Simulation summary

formula; symmetry; system; functional; remark; result
In4GaP4As; I-4m2, tetragonal; neutral antisite As on the In sublattice (next to 4 P), supercell of 30 atoms; LDA; -; theoretical gap between filled and empty levels 0.180 eV
YSc2; P-3m1, trigonal; Hf dopant on an Y site, 1/9 substitution; WC; -; density of states within about 0.4 eV of the Fermi level 1.751 states/eV per atom
TiMoSSe3; P-6m2, hexagonal; -; r2SCAN+D3(BJ); -; density of states within about 0.4 eV of the Fermi level 0.326 states/eV per atom
Sc4ZnPt7; P1; close pair; rev-vdW-DF2; -; density of states within about 0.4 eV of the Fermi level 0.369 states/eV per atom
HfZrBi; Pnma, orthorhombic; -; PBEsol; -; bulk modulus 108 GPa
Ba2Pt4Ga3Sb; C222, orthorhombic; Y dopant on a Ba site, 1/6 substitution; r2SCAN; -; "lattice constant a 6.414 Å; lattice constant b 6.558 Å; lattice constant c 10.16 Å; mean distance from the doped site to its 18 nearest neighbours 3.439 Å; change in volume per atom -1.767 %"
Hf7Ti5N16; Pm, monoclinic; -; PBEsol; doubtful: the cell and its end members may not have kept one structure; energy of mixing from Hf3N4 and Ti3N4 in the Pnma structure 26.04 meV/atom
HfTe; P-6m2, hexagonal; -; r2SCAN-L; -; density of states within about 0.4 eV of the Fermi level 0.203 states/eV per atom
NbNi2; -; (001) film, about 11 Å thick (on the ordered crystal's own axes), with W for the outermost Nb; PBEsol; -; work function 5.06 eV
ZrFeZn4; F-43m, cubic; Ru dopant on a Fe site, 1/4 substitution; HSE06; -; "theoretical widest gap near the Fermi level 0.415 eV; theoretical gap between filled and empty levels 0.415 eV"
Hf2Zr3Sb3; P6_3/mcm, hexagonal; neutral Sb monovacancy, supercell of 32 atoms; r2SCAN; -; density of states within about 0.4 eV of the Fermi level 0.707 states/eV per atom
Ru2Ni3Al3Si2; Amm2, orthorhombic; -; PBEsol; doubtful: the cell and its end members may not have kept one structure; energy of mixing from Ru2Ni3Al5 and Ru2Ni3Si5 in the Cmmm structure -68.89 meV/atom
Ca3Al3Si2TaO14; P321; neutral Ca vacancy, 46-atom cell, from the pure elements; vdW-DF-cx; doubtful: it includes the strain energy of another functional's geometry; formation energy 11.25 eV
LiAgAl2Se4; I-4, tetragonal; neutral Al monovacancy (site 2 of 2), supercell size: 32 atoms, reference: pure elements; PBEsol; doubtful; formation energy 4.86 eV
Zr4InGeN2; P-6m2, hexagonal; (11-20) surface plane, slab thickness = 4.9 Å; HISS; -; theoretical band gap 0.00 eV
NbMo4; I4/m, tetragonal; (100) surface plane, slab thickness = 10.6 Å; HISS; doubtful: it includes the strain energy of another functional's geometry; surface energy 3.67 J/m²
CsBiSTe; R3m, rhombohedral; (11-20) surface plane, slab thickness = 8.7 Å; sX-LDA; doubtful: it includes the strain energy of another functional's geometry; surface energy 0.30 J/m²
Hf2S3Se; -; 2D sheet; r2SCAN; -; ionization potential 6.44 eV
Zn6SSe2Te3; P3m1; neutral Zn interstitial, 36-atom cell; HSE06; -; "theoretical widest gap near the Fermi level 1.490 eV; theoretical gap between filled and empty levels 1.490 eV"
Sr2NiCu3Si2; P3m1, trigonal; (11-20) surface plane, slab thickness = 6.1 Å; HSE03; -; theoretical band gap 0.00 eV
ZrSnSe4; Imm2; sheet, 2 layers; vdW-DF2; doubtful; ionization potential 6.01 eV
Ba4Sc3O10; I4/mmm; neutral Sc vacancy (site 2 of 2), 34-atom cell; HSE06; -; density of states within about 0.4 eV of the Fermi level 0.745 states/eV per atom
potassium tantalate (KTaO3); R-3, rhombohedral; (11-20) surface plane, slab thickness = 5.4 Å; HSE06; -; surface energy 0.44 J/m²
PbClBr; Pnma, orthorhombic; Bi dopant on a Pb site, 1/8 substitution; LDA; -; "net spin moment of the cell 0.999 μB; largest spin moment on one atom 0.503 μB"
Al3PAs2; P63mc; -; r2SCAN; -; mean electron effective mass 0.35 electron masses
Y2NiF8; C2/m, monoclinic; (110) surface plane, slab thickness = 11.0 Å; r2SCAN; -; theoretical band gap 3.25 eV
BeO; P42/mnm; -; r2SCAN; -; median energy of the optical transitions 15.12 eV
CoPdAs6; C2/m, monoclinic; Ge dopant on an As site (site 3 of 4), 1/24 substitution; OFR2; -; density of states within about 0.4 eV of the Fermi level 0.357 states/eV per atom
CeRu4Sn6; I-42m, tetragonal; (100) surface plane, slab thickness = 10.3 Å; r2SCAN; -; surface energy 1.78 J/m²
Sr3Pd4Sb4; Pmmm, orthorhombic; neutral Sr monovacancy (12-fold site), supercell size: 33 atoms, reference: pure elements; PBEsol; -; formation energy 3.70 eV
Au3Cu2Zn3; P-62m, hexagonal; (10-10) surface plane, slab thickness = 12.1 Å; LDA; -; theoretical band gap 0.00 eV
Ag2CrO2; P-3m1, trigonal; (10-10) surface plane, slab thickness = 10.1 Å; r2SCAN; -; net magnetic moment 0.55 μB per atom